D024 ZrPd3 (P63/mmc), (0001) surface, 16.1 Å film by GGA-PBEsol => surface energy 1.90 J/m2